DFT results

We ran MACE-MPA-0 (machine-learned potential) on CuIrNi2Al4 (Pmm2, no. 25) and found that its bulk modulus is 181 GPa.
We ran PET-MAD-S 1.6 (machine-learned potential) on Zr2ZnC (P63/mmc) and found that its bulk modulus is 112 GPa.
We ran r²SCAN on Zr2CrAu (P4/mmm) (on the lattice of Zr2MoAu) and found that its bulk modulus is 117 GPa.
When LaFeNb2O7Br (P4/mmm, no. 123) is calculated with PET-OMat-S (machine-learned potential), the bulk modulus is 130 GPa.
When Ba3Au4In2 (C2/m, no. 12) is calculated with PET-OMAD-S (machine-learned potential), the bulk modulus is 46 GPa.
We ran SevenNet-0 (machine-learned potential) on LaPd5 (F-43m, no. 216) (using the LaCu5 cell parameters) and found that its bulk modulus is 263 GPa.
When Li2Lu2Pd2SnSi (R3m, no. 160) (using the Li2Lu2Pd2SiGe cell parameters) is calculated with PET-OMat-S (machine-learned potential), the bulk modulus is 119 GPa.
When NbRuCo (P63/mmc, no. 194) is calculated with HSE, the bulk modulus is 279 GPa.